DFT results

GdAg15Hg8CdGe7Te16Se16 in P1, No. 1
functional: r²SCAN+rVV10
bulk modulus: 35 GPa

(100)-oriented YOsIr surface in Amm2, No. 38
functional: r²SCAN
surface energy: 2.1 J/m2

(10-10)-oriented Ca3SbN surface in P63/mmc, No. 194
functional: r²SCAN
ionization energy: 2.9 eV

(110)-oriented La3InO6 surface in Cmc21, No. 36
functional: r²SCAN
ionization energy: 5.2 eV

NaScTe2 in R-3m, No. 166
functional: r²SCAN+rVV10
net magnetic moment: 0.0 μB/atom

Sr5Ga6O14 in P21/c, No. 14
functional: r²SCAN
density: 4.93 g/cm³
energy above competing phases: 4 meV/atom
cohesive energy: 5.19 eV/atom

La2B8O15 in P2/c, No. 13
functional: r²SCAN
formation energy: -2.9 eV/atom

Cs17Pr18AuS36 in Amm2, No. 38
functional: HSEsol
remark: 4f levels left out
theoretical band gap: 3.0 eV

BeSiB2N4 in Pmn21, No. 31
functional: r²SCAN
volume: 7 Å³/atom

(01-12)-oriented CaLaLuO2F4 surface in P3m1, No. 156
functional: r²SCAN
surface energy: 0.7 J/m2

ZnFeCr4O8 in F222, No. 22
functional: r²SCAN+U
formation energy: -2.2 eV/atom

CdZn19Sn20N40 in P-4, No. 81
functional: HSE
net magnetic moment: 0.0 μB/atom

Pd5Pt3SiAs15 in R3, (01-12) surface, slab: large
functional: r²SCAN
adsorption energy of H by r2SCAN: -0.38 eV
adsorption energy of S by r2SCAN: -0.18 eV
adsorption energy of H less that of S by r2SCAN: -0.20 eV

LiGa5S8 in C2, No. 5
functional: r²SCAN+rVV10
shear modulus: 28 GPa
Young's modulus: 71 GPa

Y2VO4(PO4) in I-4m2, No. 119, (100) facet
functional: r²SCAN
ionization energy: 7.5 eV

Ni5O8 in R-3m
functional: r²SCAN+U
bulk modulus: 131 GPa

NaAcCrTcO6 in Cm, No. 8
functional: HSE
theoretical band gap: 1.1 eV

Ba3MgNb32O56 in Pm, No. 6
functional: r²SCAN
density: 6.22 g/cm³
energy above competing phases: 15 meV/atom
cohesive energy: 6.79 eV/atom

Y3NiPd in P2/m, No. 10
functional: r²SCAN
formation energy: -0.5 eV/atom

Mg4MnTaN6 in Cm, No. 8
functional: r²SCAN
shear modulus: 56 GPa
Young's modulus: 147 GPa

Zn2Ti3Ta2O13 in P-1, No. 2
functional: r²SCAN
bulk modulus: 175 GPa

KSc4O6 in P21/m, No. 11
functional: r²SCAN
bulk modulus: 82 GPa

RbBaZrNbO6 in F-43m, No. 216
functional: LDA
volume: 14 Å³/atom

kesterite Ag2ZnGeS4 in I-4, No. 82
functional: r²SCAN
bulk modulus: 65 GPa

Ba3Ge2Se2 in Amm2, No. 38, neutral Se monovacancy, selenium chemical potential at its upper limit
functional: r²SCAN+rVV10
formation energy: 4.1 eV

(121)-oriented K3GaSb2 surface in Ibam, No. 72
functional: r²SCAN+rVV10
surface energy: 0.3 J/m2

TiV4WAg2 in P4/nmm, (001) surface
functional: r²SCAN
surface energy: 1.0 J/m2

(111)-oriented CuMnS2 surface in Cm, No. 8
functional: r²SCAN
surface energy: 0.4 J/m2

KLiCu2Si4O12 in C2/m, No. 12
functional: r²SCAN+U
volume: 12 Å³/atom

BiIn2S4 in Imma
functional: r²SCAN+rVV10
formation energy: -0.5 eV/atom

Ge10Si7 in R-3m
functional: HSE
theoretical least direct gap: 1.64 eV
theoretical band gap with spin-orbit coupling: 1.64 eV
density: 3.62 g/cm³
energy above competing phases: 53 meV/atom

LiCa2YSeS3 in Pnma
functional: r²SCAN
mean surface energy of the equilibrium shape: 0.49 J/m²
share of the equilibrium shape on its main form of face: 67 %
flatness of the equilibrium shape: 1
elongation of the equilibrium shape: 1.04
sphericity of the equilibrium shape: 0.81
formation energy of a 5 nm particle: -2.133 eV per atom